At the rev-vdW-DF2 level, aniline adsorbed on bare cubic TaN(100), distorted (undissociated, 0.65 molecules/nm²) (remark: the thin slab distorts; the surface is metastable, as it has a lower form) shows a d_min(C_ads-Ta_surf) of 2.38 Å.